Simulation summary

- hydroxylated m-ZrO2(-111) with 4.5 bridging OH/nm², reaction O-H* + Ru(EtCp)2 → O-Ru(EtCp)* + EtCpH (Ru(EtCp)2 = bis(ethylcyclopentadienyl)ruthenium) at a full inhibitor layer of 3-hexyne (bound by hexyne + H* → C6H11*; 3.0 per nm²), less one molecule per cell,, lateral cell area 1.33 nm², under 10 Pa of gas: transition-state theory on r²SCAN+rVV10 (remark: not checked against measurements; the reference layer relaxed to a lower form; with estimated vibrations) Arrhenius activation energy of the reaction from the adsorbed state (250 °C) 2.00 eV, log10 of the prefactor of the reaction from the adsorbed state in s⁻¹ (250 °C) 12.5, log10 of the rate constant of the reaction from the adsorbed state in s⁻¹ (250 °C) -6.8, log10 of the reverse rate constant in s⁻¹ (250 °C) 12.1, Arrhenius activation energy of desorption of the gaseous product (250 °C) 1.13 eV, log10 of the prefactor of desorption of the gaseous product in s⁻¹ (250 °C) 20.0
- non-crystalline Si3N4 with 4.3 surface NH2 and 4.3 surface NH per square nanometer, reaction N-H* + Hf(NMe2)4 → N-Hf(NMe2)3* + HNMe2 (Hf(NMe2)4 = tetrakis(dimethylamido)hafnium) at a full inhibitor layer of butylamine (bound by BuNH2 → C4H11N*; 1.7 per nm²), lateral cell area 1.16 nm², under 10 Pa of gas: transition-state theory on rev-vdW-DF2//r²SCAN+rVV10 (remark: not checked against measurements; its edge-sharing tetrahedra may be unusually reactive; one patch of a glass that a learned potential made; the reference layer relaxed to a lower form; the slab has a lower form; with estimated vibrations) Arrhenius activation energy of the reaction from the adsorbed state (250 °C) 0.42 eV, log10 of the rate constant of the reaction from the adsorbed state in s⁻¹ (250 °C) 9.1, log10 of the reverse rate constant in s⁻¹ (250 °C) 7.3, log10 of the reaction probability per collision (250 °C) -6.7
- clean Pt(111), reaction MoO2Cl2 → MoO2Cl* + Cl* at a full inhibitor layer of ethanol (bound by EtOH → C2H5O* + ½ H2; 4.2 per nm²), less one molecule per cell,, lateral cell area 1.67 nm², under 10 Pa of gas: transition-state theory on optB88-vdW//r²SCAN+rVV10 (remark: not checked against measurements; a lower path may exist; from a constrained structure, not a true saddle; the top may be a constrained point on the way into the layer; with estimated vibrations) Arrhenius activation energy of the reaction from the adsorbed state (400 °C) 1.01 eV, log10 of the rate constant of the reaction from the adsorbed state in s⁻¹ (400 °C) 6.0, log10 of the reverse rate constant in s⁻¹ (400 °C) 6.2, log10 of the forward rate per site in s⁻¹, ignoring the reverse reaction (400 °C) -0.5
- Cu2O(100) with bridging OH at an areal density of 5.6/nm², standing in for copper's native oxide, reaction C4H12NOSi* + H2 → C4H13NOSi + H* at a full inhibitor layer of bis(dimethylamino)dimethylsilane (bound by SiMe2(NMe2)2 + H* → SiC4H12N* + C2H7N; 1.4 per nm²), lateral cell area 1.43 nm², under 10 Pa of gas: transition-state theory on HSE06-D3(BJ)//r²SCAN+rVV10 (remark: r2SCAN+rVV10 missed its lab check on layers' densities and losses) Arrhenius activation energy of the reaction from the adsorbed state (250 °C) 0.93 eV, log10 of the rate constant of the reaction from the adsorbed state in s⁻¹ (250 °C) 1.9, log10 of the reverse rate constant in s⁻¹ (250 °C) 12.1, log10 of the reaction probability per collision (250 °C) -11.9
- bare Ru(0001), reaction [C4H9N]H* + Hf(NMe2)4 → [C4H9N]Hf(NMe2)3* + HNMe2 (Hf(NMe2)4 = tetrakis(dimethylamido)hafnium) at a full inhibitor layer of butylamine (bound by BuNH2 → C4H10N* + ½ H2; 2.5 per nm²), 1.57 nm² cell, gas at 10 Pa: transition-state theory on r²SCAN+rVV10 (remark: not checked against measurements; an unconfirmed saddle; with estimated vibrations) Arrhenius activation energy of the reaction from the adsorbed state (250 °C) 0.89 eV, log10 of the prefactor of the reaction from the adsorbed state in s⁻¹ (250 °C) 8.6, log10 of the rate constant of the reaction from the adsorbed state in s⁻¹ (250 °C) 0.0, log10 of the reverse rate constant in s⁻¹ (250 °C) 8.6, log10 of the reaction probability per collision (250 °C) -10.5
- clean W(110), reaction MoCl5 → MoCl4* + Cl*, lateral cell area 1.13 nm², under 10 Pa of gas: transition-state theory on r²SCAN+rVV10 (remark: this method missed its lab check on sticking probabilities; a lower, reacted state exists) Arrhenius activation energy of the reaction from the adsorbed state (250 °C) 0.03 eV, log10 of the prefactor of the reaction from the adsorbed state in s⁻¹ (250 °C) 12.5, log10 of the rate constant of the reaction from the adsorbed state in s⁻¹ (250 °C) 12.2, log10 of the reverse rate constant in s⁻¹ (250 °C) 10.4, log10 of the forward rate per site in s⁻¹, ignoring the reverse reaction (250 °C) 4.1
- methylated amorphous SiO2 as a model for SiOCH, with 2.8 Si–CH3 nm⁻² and 1.4 OH nm⁻², reaction Ru(chd)(CO)3 → Ru(chd)(CO)2* + CO (Ru(chd)(CO)3 = tricarbonyl(1,3-cyclohexadiene)ruthenium) at a full inhibitor layer of acetic acid (bound by AcOH + OH* → C2H3O2* + H2O; 0.7 per nm²), lateral cell area 1.45 nm², under 10 Pa of gas: transition-state theory on ωB97M-V//r²SCAN+rVV10 (remark: not checked against measurements; an unconfirmed saddle; one patch of a glass that a learned potential made; the slab may have a lower form; with estimated vibrations) Arrhenius activation energy of the reaction from the adsorbed state (250 °C) 1.37 eV, log10 of the rate constant of the reaction from the adsorbed state in s⁻¹ (250 °C) 0.6, log10 of the reverse rate constant in s⁻¹ (250 °C) 9.9, log10 of the reaction probability per collision (250 °C) -12.5
- TiN(111) covered by a complete O layer continuing the N sublattice, with H on one third of the O atoms, reaction O-H* + MoCp2H2 → O-MoH(C5H5)2* + H2 (MoCp2H2 = bis(cyclopentadienyl)dihydridomolybdenum), lateral cell area 0.93 nm², under 10 Pa of gas: transition-state theory on rev-vdW-DF2//r²SCAN+rVV10 (remark: this method missed its lab check on sticking probabilities; from a constrained structure, not a true saddle; with estimated vibrations) Arrhenius activation energy of the reaction from the adsorbed state (250 °C) 1.30 eV, log10 of the rate constant of the reaction from the adsorbed state in s⁻¹ (250 °C) 0.3, log10 of the reaction probability per collision (250 °C) -9.1
- amorphous HfO2 with 6.7 OH/nm², reaction O-H* + Hf(NEtMe)4 → O-Hf(NEtMe)3* + HNEtMe (Hf(NEtMe)4 = tetrakis(ethylmethylamido)hafnium) at a full inhibitor layer of acetylacetone (enol) (bound by Hacac + OH* → C5H7O2* + H2O; 3.3 per nm²), lateral cell area 1.19 nm², under 10 Pa of gas: transition-state theory on rev-vdW-DF2//r²SCAN+rVV10 (remark: not checked against measurements; a surface atom is drawn up, over an unknown barrier; an unconfirmed saddle; crowded by its periodic images; one patch of a glass that a learned potential made; with estimated vibrations) Arrhenius activation energy of the reaction from the adsorbed state (250 °C) 2.01 eV, log10 of the rate constant of the reaction from the adsorbed state in s⁻¹ (250 °C) -10.0
- amorphous Ta2O5 with 4.7 OH/nm², reaction O-H* + MoOF4 → O-MoOF3* + HF, lateral cell area 1.27 nm², under 10 Pa of gas: transition-state theory on HSE06-D3(BJ)//r²SCAN+rVV10 (remark: r2SCAN+rVV10 missed its lab check on sticking probabilities; a lower path may exist; a proton moves first, over the path's highest saddle; includes a surface proton's move; one patch of a glass that a learned potential made; the slab has a lower form; with estimated vibrations) Arrhenius activation energy of the reaction from the adsorbed state (250 °C) 0.42 eV, log10 of the rate constant of the reaction from the adsorbed state in s⁻¹ (250 °C) 8.1
- amorphous Al2O3 with 7.2 OH/nm², reaction O-[C2H6ClSi]* + MoCl5 → O-MoCl4* + [C2H6ClSi]Cl at a full inhibitor layer of dichlorodimethylsilane (bound by SiMe2Cl2 + H* → SiC2H6Cl* + HCl; 3.6 per nm²), lateral cell area 1.11 nm², under 10 Pa of gas: transition-state theory on rev-vdW-DF2//r²SCAN+rVV10 (remark: not checked against measurements; from a constrained structure, not a true saddle; one patch of a glass that a learned potential made; the slab has a lower form; with estimated vibrations) Arrhenius activation energy of the reaction from the adsorbed state (400 °C) 3.36 eV, log10 of the rate constant of the reaction from the adsorbed state in s⁻¹ (400 °C) -14.8, log10 of the reaction probability per collision (400 °C) -28.9
- bare Mo(110), reaction GaMe3 → C3H8Ga* + H* (by C-H scission; GaMe3 = trimethylgallium) at a full inhibitor layer of butanethiol (bound by BuSH → C4H9S* + ½ H2; 5.9 per nm²), 1.54 nm² cell, gas at 10 Pa: transition-state theory on optB88-vdW//r²SCAN+rVV10 (remark: not checked against measurements; an unconfirmed saddle; with estimated vibrations) Arrhenius activation energy of the reaction from the adsorbed state (250 °C) 2.66 eV, log10 of the rate constant of the reaction from the adsorbed state in s⁻¹ (250 °C) -14.8, log10 of the reverse rate constant in s⁻¹ (250 °C) 4.1, log10 of the reaction probability per collision (250 °C) -27.1